Calculated properties

Calculations on adsorbed H* on the (0001) facet of Ru in P6₃/mmc (stepped (011̄9), unreconstructed, step type: A (close-packed, square microfacet), step sequence: alternating A/B, avg. terrace width: 10.5 Å, H line density: 1 per 8.1 Å of step, H site: fcc hollow at the step, bonded neighbors: 1 Ru (step edge) + 2 Ru (terrace)) with RPBE on rescaled PBEsol geometries (remark: not checked against measurements) yield an E − E(most stable terrace site) of 0.06 eV. With DFT-PBEsol, we obtain for adsorbed F* on the (100) facet of Cu in Fm3̄m (surface: vicinal (9 1̄ 1) (no reconstruction), step-edge direction: [011], terrace width: 11.4 Å, coverage: 1 F per 7.6 Å of step, adsorption site: step, coordination: 2 step-edge Cu) (remark: not checked against measurements) an E − E(most stable terrace site) of -0.31 eV.